With r2SCAN+rVV10, we obtain for KYCu2Sb2 in P-3m1 a reflectance (450 nm) of 40 %, a reflectance (550 nm) of 40 %, a reflectance (633 nm) of 45 % and a reflectance (650 nm) of 45 %.
With r2SCAN meta-GGA, we obtain for NbWCr4 in F-43m a reflectance (450 nm) of 62 %, a reflectance (550 nm) of 63 %, a reflectance (633 nm) of 63 % and a reflectance (650 nm) of 62 %.
Calculations on Th6Sb3AsP2 in C2/m with r2SCAN+rVV10 yield a reflectance (450 nm) of 35 %, a reflectance (550 nm) of 33 %, a reflectance (633 nm) of 28 % and a reflectance (650 nm) of 28 %.
With r2SCAN meta-GGA, we obtain for In6Sn5 in C2/m a reflectance (450 nm) of 82 %, a reflectance (550 nm) of 82 %, a reflectance (633 nm) of 83 % and a reflectance (650 nm) of 83 %.
Calculations on LaHfCu10 in Pmmm with r2SCAN meta-GGA yield a reflectance (450 nm) of 48 %, a reflectance (550 nm) of 54 %, a reflectance (633 nm) of 59 % and a reflectance (650 nm) of 61 %.
With r2SCAN+rVV10, we obtain for Ca3Ir in Cmcm a reflectance (450 nm) of 46 %, a reflectance (550 nm) of 51 %, a reflectance (633 nm) of 52 % and a reflectance (650 nm) of 52 %.
Calculations on CaCo2P2 in P-3m1 with r2SCAN meta-GGA yield a reflectance (450 nm) of 50 %, a reflectance (550 nm) of 58 %, a reflectance (633 nm) of 55 % and a reflectance (650 nm) of 56 %.
Calculations on Hf2SeS2 in Immm with r2SCAN meta-GGA yield a reflectance (450 nm) of 27 %, a reflectance (550 nm) of 23 %, a reflectance (633 nm) of 45 % and a reflectance (650 nm) of 45 %.